DFT results

formula & symmetry & functional & formation energy per atom [eV atom⁻¹] \\
\hline
HgSnAs & C2 & PET-OMat-S (machine-learned potential) & 0.09 \\
CoPt3Al12 & P4/mmm & PBEsol & -0.41 \\